Calculated properties

## niobium diselenide, ultrathin sheet, -1.2% uniaxial strain in its plane, at right angles to a shortest lattice vector
rSCAN results
N(E) within ~0.2 eV of EF: 0.848 states/eV per atom

## Mo4As3P (C2)
LDA results
N(E) within ~0.2 eV of EF: 0.657 states/eV per atom

## VW2 (Fmmm), +1.6% biaxial strain in the (001) plane, other dimensions held
RPBE results
N(E) within ~0.2 eV of EF: 0.617 states/eV per atom
average Fermi velocity: 5.500 10⁵ m/s
strain energy per atom: 13.47 meV/atom
mean in-plane stress (negative in compression): 8.611 GPa

## Ni2YSi2 (I4/mmm), +2% uniaxial strain along [001], other dimensions held
PBEsol results
mean nearest-neighbour distance: 2.440 Å
d_min(Y–first shell): 3.034 Å
largest Y–ligand distance in the first coordination shell: 3.107 Å

## R8 germanium, -1.5% biaxial strain in the (11-20) plane
PBEsol results
N(E) within ~0.2 eV of EF: 0.130 states/eV per atom
strain energy per atom: 3.911 meV/atom
mean in-plane stress (negative in compression): -2.021 GPa

## In2GaP3 (I-4m2), -3% biaxial strain in the (110) plane
GW (G₀W₀@PBE) results
theoretical VBM–CBM gap: 1.53 eV

## CuSnO2 (P4/nmm)
MACE-MPA-0 (machine-learned potential) results
remark: without LO-TO splitting
highest phonon wavenumber at q = 0 (without LO–TO splitting): 517 cm-1

## PtPd5Ge3 (Amm2), +1.5% biaxial strain in the (001) plane
PET-OMAD-S (machine-learned potential) results
strain energy per atom: 2.943 meV/atom
mean in-plane stress (negative in compression): 2.154 GPa

## Cd2SbBr (R-3m)
r²SCAN results
N(E) within ~0.2 eV of EF: 0.237 states/eV per atom
average Fermi velocity: 7.076 10⁵ m/s

## B2 CoAl (Pm-3m), +2% biaxial strain in the (001) plane
PET-OMat-S (machine-learned potential) results
strain energy per atom: 7.527 meV/atom
mean in-plane stress (negative in compression): 5.280 GPa

## TiNb2HfO8 (Cmm2)
PBEsol results
total magnetic moment per atom: 0.13 μ_B/atom

## CdV2Sc2Mg (Cmmm), +1.6% biaxial strain in the (001) plane
PBEsol results
N(E) within ~0.2 eV of EF: 0.621 states/eV per atom
strain energy per atom: 1.875 meV/atom
mean in-plane stress (negative in compression): 1.073 GPa

## LiInTe2 (R3m), -1% biaxial strain in the (0001) plane
mBJ results
theoretical minimum direct band gap: 0.761 eV
measured: unstrained LiInTe2 (chalcopyrite, I-42d): band gap = 1.46 eV

## Al6Te2Se3S (Cm)
r2SCAN+D3(BJ) results
directionally averaged hole effective mass (harmonic mean): 0.516 m_0

## Sn2Fe3V3 (P-6m2), +4.5% uniaxial strain along [0001]
PBE results
atomic volume: 15.0 Å^3/atom

## ordered Hf0.25Ti0.75Si2 (C222), -1.2% biaxial strain in the (001) plane
PET-MAD-S 1.6 (machine-learned potential) results
atomic volume: 14.2 Å^3/atom

## PbMgO3 (R3c)
r2SCAN+rVV10 results
softest optical mode frequency at q = 0 (negative if unstable): 134.1 cm-1

## HfZrBa2O6 (Fm-3m)
r²SCAN results
ρ: 7.255 g/cm³
mean nearest-neighbour distance: 2.258 Å
cell parameter a: 8.370 Å
mean Hf-site bond distance (CN = 6): 2.080 Å

## rutile niobium dioxide
MACE-MPA-0 (machine-learned potential) results
C44: 69.62 GPa
VRH Poisson's ratio: 0.357
polycrystalline P-wave velocity: 7.602 km s⁻¹
polycrystalline shear wave velocity: 3.582 km s⁻¹
Debye temperature (elastic): 521.0 K
measured: NbO2 (low-temperature phase (distorted rutile), I41/a): Debye temperature = 596 K (from elastic constants); NbO2 (tetragonal, I41/a): Poisson's ratio = 0.318 (298 K, Hill average from single-crystal constants, ultrasonic pulse), longitudinal speed of sound = 7.877 km/s (298 K, Hill average from single-crystal constants, ultrasonic pulse), transverse speed of sound = 4.041 km/s (296 K, Hill average from single-crystal constants, ultrasonic pulse)

## V3CB2 (Amm2)
optB88-vdW results
N(E) within ~0.4 eV of EF: 0.619 states/eV per atom

## InSc2YN4 (P2/m), +0.5% uniaxial strain along [001]
r²SCAN results
electron effective mass m*: 0.33 m_0

## ordered W0.5Mo0.5 (Cmme), at 6 GPa
PBEsol results
N(E) within ~0.2 eV of EF: 0.547 states/eV per atom
average Fermi velocity: 7.495 10⁵ m/s

## MnCa6N5 (P6_3/mcm), spins ferromagnetic
PBE results
total magnetic moment per atom: 0.17 μ_B/atom

## NiPd2TiSi4 (Pm)
PBEsol results
mean Ti-site bond distance (CN = 10): 2.663 Å

## ordered InCl0.5I0.5 (Amm2)
rev-vdW-DF2 results
directionally averaged hole effective mass (harmonic mean): 0.324 m_0

## MoTi3Si4 (Pm)
r²SCAN results
N(E) within ~0.2 eV of EF: 0.544 states/eV per atom

## Lu2MgO4 (I4/mmm)
PBEsol results
electron effective mass m*: 0.34 m_0

## TaTiSi4 (F222), -3% biaxial strain in the (001) plane
PBE results
largest Ta–ligand distance in the first coordination shell: 2.738 Å
strain perpendicular to the (001) plane: 1.253 %

## VScGe4 (F222), +0.5% biaxial strain in the (010) plane
PBE results
N(E) within ~0.2 eV of EF: 0.458 states/eV per atom
strain energy per atom: 0.637 meV/atom
mean in-plane stress (negative in compression): 1.427 GPa

## Zr2O3S (Pmm2)
SevenNet-0+D3(BJ) (machine-learned potential) results
remark: doubtful: it relaxed to a cell whose proportions differ from the given one's by over 8%
Voigt–Reuss–Hill shear modulus: 30.87 GPa
VRH-averaged elastic modulus E: 80.50 GPa

## CuAgO4 (Amm2), at 5 GPa
PBE results
N(E) within ~0.2 eV of EF: 0.702 states/eV per atom

## zinc-blende Si0.5Ge0.5 (F-43m)
HSE06 results
theoretical VBM–CBM gap: 1.18 eV
measured: Si0.5Ge0.5 (alloy, amorphous): optical gap = 1.45 eV (film, hydrogenated a-Si,Ge:H, about 50 at.% Ge, glow discharge, Tauc plot)